First-principles data

amorphous In-Ga-Zn oxide (In:Ga:Zn = 2:3:1), In atom (neighbours O at 2.07, 2.09, 2.10, 2.14 and 2.39 Å; nearest metal Ga at 3.28 Å; 5.76 Å from the defect) at an O vacancy (charge +1; the missing O was bonded to 2 Ga and 1 Zn; nearest metals Ga at 1.8 Å, Zn at 2.1 Å, Ga at 2.2 Å, Zn at 2.8 Å and Ga at 3.2 Å) | HSE06 on r2SCAN geometries (remark: not checked against measurements; a learned potential made the glass; it may ionize in a larger cell; this method's Ga and In couplings were 30 to 70% too small in two measured radicals; the isotropic part lacks core polarization; this form is never the stable one in HSE06) | isotropic ¹¹⁵In hyperfine coupling 65.7 MHz | principal ¹¹⁵In hyperfine value (smallest in size) 64.5 MHz | principal ¹¹⁵In hyperfine value (middle in size) 64.8 MHz | principal ¹¹⁵In hyperfine value (largest in size) 67.8 MHz
amorphous mixed oxide of indium, gallium and zinc in the atomic proportions 4:1:1, In atom (neighbours O at 2.08, 2.11, 2.12, 2.16 and 2.18 Å; nearest metal In at 3.09 Å; 2.73 Å from the defect) at interstitial H (charge 0; as H on metal; nearest metals Zn at 1.7 Å, In at 2.7 Å, In at 2.7 Å, In at 2.8 Å and In at 3.0 Å) | HSE06 on r2SCAN geometries (remark: a learned potential made the glass; this method's Ga and In couplings were 30 to 70% too small in two measured radicals; the isotropic part lacks core polarization; this form is never the stable one in HSE06) | isotropic ¹¹⁵In hyperfine coupling -45.3 MHz | principal ¹¹⁵In hyperfine value (smallest in size) -43.9 MHz | principal ¹¹⁵In hyperfine value (middle in size) -45.2 MHz | principal ¹¹⁵In hyperfine value (largest in size) -46.7 MHz
amorphous indium gallium oxide with an atomic In:Ga ratio of 1:5, In atom (neighbours O at 2.10, 2.11, 2.17, 2.18, 2.23 and 2.64 Å; nearest metal In at 3.24 Å; 3.74 Å from the defect) at an O vacancy holding one H (charge 0; as H on metal; the missing O was bonded to 1 In and 2 Ga; nearest metals Ga at 1.8 Å, Ga at 2.0 Å, In at 2.1 Å, Ga at 3.6 Å and Ga at 3.6 Å) | HSE06 on r2SCAN geometries (remark: not checked against measurements; a learned potential made the glass; it may ionize in a larger cell; this method's Ga and In couplings were 30 to 70% too small in two measured radicals; the isotropic part lacks core polarization; this form is never the stable one in HSE06) | isotropic ¹¹⁵In hyperfine coupling 105 MHz | principal ¹¹⁵In hyperfine value (smallest in size) 102 MHz | principal ¹¹⁵In hyperfine value (middle in size) 103 MHz | principal ¹¹⁵In hyperfine value (largest in size) 109 MHz
InGaZnO4 (amorphous, quench rate = 270 K/ps), In atom (neighbours O at 2.05, 2.05, 2.13, 2.33 and 2.34 Å; nearest metal Zn at 2.91 Å; 7.47 Å from the defect) at an O vacancy holding one H (charge 0; as H on metal; the missing O was bonded to 1 In, 1 Ga and 1 Zn; nearest metals Zn at 1.4 Å, Ga at 2.0 Å, In at 3.0 Å, In at 3.2 Å and Ga at 3.3 Å) | DFT-r2SCAN (remark: not checked against measurements; a learned potential made the glass; it may ionize in a larger cell; this method's Ga and In couplings were 30 to 70% too small in two measured radicals; the isotropic part lacks core polarization; this form is never the stable one in HSE06) | isotropic ¹¹⁵In hyperfine coupling 127 MHz | principal ¹¹⁵In hyperfine value (smallest in size) 125 MHz | principal ¹¹⁵In hyperfine value (middle in size) 125 MHz | principal ¹¹⁵In hyperfine value (largest in size) 132 MHz
amorphous mixed oxide of indium, gallium and zinc in the atomic proportions 3:2:1, In atom (neighbours O at 2.13, 2.15, 2.16, 2.17, 2.18 and 2.42 Å; nearest metal Ga at 2.86 Å; 5.12 Å from the defect) at an O vacancy holding one H (charge 0; as H on metal; the missing O was bonded to 1 Ga and 3 Zn; nearest metals Zn at 1.7 Å, Ga at 1.8 Å, Zn at 2.0 Å, In at 3.2 Å and Ga at 3.5 Å) | LAK on r2SCAN geometries (remark: not checked against measurements; a learned potential made the glass; the isotropic part lacks core polarization; this form is never the stable one in HSE06) | isotropic ¹¹⁵In hyperfine coupling 43.6 MHz | principal ¹¹⁵In hyperfine value (smallest in size) 39.6 MHz | principal ¹¹⁵In hyperfine value (middle in size) 40.1 MHz | principal ¹¹⁵In hyperfine value (largest in size) 51.1 MHz
amorphous In-Ga-Zn oxide (In:Ga:Zn = 3:1:1), In atom (neighbours O at 2.06, 2.13, 2.16, 2.19 and 2.22 Å; nearest metal In at 3.22 Å; 2.58 Å from the defect) at an O vacancy holding one H (charge 0; as H on metal; the missing O was bonded to 4 In; nearest metals In at 2.1 Å, In at 2.1 Å, In at 2.6 Å, In at 2.6 Å and In at 2.9 Å) | DFT-r2SCAN (remark: not checked against measurements; a learned potential made the glass; it may ionize in a larger cell; this method's Ga and In couplings were 30 to 70% too small in two measured radicals; the isotropic part lacks core polarization; this form is never the stable one in HSE06) | isotropic ¹¹⁵In hyperfine coupling 293 MHz | principal ¹¹⁵In hyperfine value (smallest in size) 279 MHz | principal ¹¹⁵In hyperfine value (middle in size) 282 MHz | principal ¹¹⁵In hyperfine value (largest in size) 319 MHz
amorphous mixed oxide of indium, gallium and zinc in the atomic proportions 1:2:1, In atom (neighbours O at 2.05, 2.07, 2.21 and 2.46 Å; nearest metal Ga at 3.00 Å; 3.46 Å from the defect) with the most spin in its sphere at an O vacancy holding one H (charge 0; as H on metal; the missing O was bonded to 1 In and 2 Ga; nearest metals Ga at 1.9 Å, Ga at 1.9 Å, Zn at 3.0 Å, Ga at 3.1 Å and Ga at 3.2 Å) | HSE06 on r2SCAN geometries (remark: not checked against measurements; a learned potential made the glass; this method's Ga and In couplings were 30 to 70% too small in two measured radicals; the isotropic part lacks core polarization; this form is never the stable one in HSE06) | isotropic ¹¹⁵In hyperfine coupling 5520 MHz | principal ¹¹⁵In hyperfine value (smallest in size) 5430 MHz | principal ¹¹⁵In hyperfine value (middle in size) 5434 MHz | principal ¹¹⁵In hyperfine value (largest in size) 5695 MHz
amorphous mixed oxide of indium, gallium and zinc in the atomic proportions 3:1:2, In atom (neighbours O at 2.07, 2.15, 2.16, 2.20 and 2.23 Å; nearest metal Zn at 3.23 Å; 4.2 Å from the defect) at interstitial H (charge 0; as H on metal; nearest metals Zn at 1.7 Å, In at 1.9 Å, In at 2.8 Å, Zn at 2.9 Å and Zn at 3.0 Å) | HSE06 on r2SCAN geometries (remark: a learned potential made the glass; the structure isn't a minimum in HSE06; this method's Ga and In couplings were 30 to 70% too small in two measured radicals; the isotropic part lacks core polarization; this form is never the stable one in HSE06) | isotropic ¹¹⁵In hyperfine coupling -126 MHz | principal ¹¹⁵In hyperfine value (smallest in size) -121 MHz | principal ¹¹⁵In hyperfine value (middle in size) -126 MHz | principal ¹¹⁵In hyperfine value (largest in size) -130 MHz
amorphous In-Ga-Zn oxide (In:Ga:Zn = 1:4:1), In atom (neighbours O at 2.08, 2.11, 2.17, 2.21, 2.28 and 2.47 Å; nearest metal Zn at 3.15 Å; 5.01 Å from the defect) at an O vacancy (charge +1; the missing O was bonded to 3 Ga; nearest metals Ga at 1.7 Å, Ga at 2.0 Å, Ga at 2.1 Å, Ga at 2.8 Å and Ga at 3.4 Å) | DFT-r2SCAN (remark: not checked against measurements; a learned potential made the glass; this method's Ga and In couplings were 30 to 70% too small in two measured radicals; the isotropic part lacks core polarization; this form is never the stable one in HSE06) | isotropic ¹¹⁵In hyperfine coupling 180 MHz | principal ¹¹⁵In hyperfine value (smallest in size) 177 MHz | principal ¹¹⁵In hyperfine value (middle in size) 177 MHz | principal ¹¹⁵In hyperfine value (largest in size) 185 MHz
amorphous mixed oxide of indium, gallium and zinc in the atomic proportions 1:1:4, In atom (neighbours O at 2.10, 2.11, 2.12, 2.16 and 2.20 Å; nearest metal Zn at 3.03 Å; 5.16 Å from the defect) at an O vacancy (charge +1; the missing O was bonded to 1 In, 1 Ga and 2 Zn; nearest metals Ga at 1.8 Å, Zn at 2.0 Å, In at 2.5 Å, Zn at 2.6 Å and Ga at 3.2 Å) | DFT-r2SCAN (remark: not checked against measurements; a learned potential made the glass; this method's Ga and In couplings were 30 to 70% too small in two measured radicals; the isotropic part lacks core polarization; this form is never the stable one in HSE06) | isotropic ¹¹⁵In hyperfine coupling 37.2 MHz | principal ¹¹⁵In hyperfine value (smallest in size) 36.0 MHz | principal ¹¹⁵In hyperfine value (middle in size) 36.2 MHz | principal ¹¹⁵In hyperfine value (largest in size) 39.4 MHz
amorphous In-Ga-Zn oxide (In:Ga:Zn = 1:3:2), In atom (neighbours O at 2.06, 2.14, 2.24, 2.27, 2.34 and 2.46 Å; nearest metal Ga at 2.97 Å; 6.35 Å from the defect) at an O vacancy holding one H (charge 0; as H on metal; the missing O was bonded to 2 Ga and 1 Zn; nearest metals Ga at 1.7 Å, Zn at 2.0 Å, Ga at 2.8 Å, Ga at 3.3 Å and Ga at 3.3 Å) | HSE06 on r2SCAN geometries (remark: not checked against measurements; a learned potential made the glass; it may ionize in a larger cell; this method's Ga and In couplings were 30 to 70% too small in two measured radicals; the isotropic part lacks core polarization; this form is never the stable one in HSE06) | isotropic ¹¹⁵In hyperfine coupling 52.6 MHz | principal ¹¹⁵In hyperfine value (smallest in size) 51.9 MHz | principal ¹¹⁵In hyperfine value (middle in size) 51.9 MHz | principal ¹¹⁵In hyperfine value (largest in size) 54.1 MHz
amorphous indium zinc oxide with an atomic In:Zn ratio of 2:1, In atom (neighbours O at 2.09, 2.11 and 2.12 Å; nearest metal Zn at 3.13 Å; 2.4 Å from the defect) with the most spin in its sphere at an O vacancy (charge +1; the missing O was bonded to 1 In and 3 Zn; nearest metals Zn at 1.9 Å, Zn at 2.4 Å, In at 2.4 Å, Zn at 2.5 Å and In at 3.3 Å) | LAK on r2SCAN geometries (remark: not checked against measurements; a learned potential made the glass; the isotropic part lacks core polarization; this form is never the stable one in HSE06) | isotropic ¹¹⁵In hyperfine coupling 4113 MHz | principal ¹¹⁵In hyperfine value (smallest in size) 4011 MHz | principal ¹¹⁵In hyperfine value (middle in size) 4015 MHz | principal ¹¹⁵In hyperfine value (largest in size) 4313 MHz